First-principles data

Formula & Symmetry & System & Method & Bond distance r_Nb–Si (bond with the largest elongation, ε$_{tensile}$ = 0%) [angstrom] & Bond distance r_Nb–Si (bond with the largest elongation, ε$_{tensile}$ = 1%) [angstrom] & Bond distance r_Nb–Si (bond with the largest elongation, ε$_{tensile}$ = 2.5%) [angstrom] & Bond distance r_Nb–Si (bond with the largest elongation, ε$_{tensile}$ = 5%) [angstrom] & Bond distance r_Nb–Si (bond with the largest elongation, ε$_{tensile}$ = 7.5%) [angstrom] & Bond distance r_Nb–Si (bond with the largest elongation, ε$_{tensile}$ = 10%) [angstrom] \\
\hline
hexagonal niobium disilicide & P6$_{2}$22 & C40-type structure, tensile axis [10$\bar{1}$0], uniaxial stress state & r2SCAN & 2.838 & 2.869 & 2.915 & 2.995 & 3.079 & 3.170 \\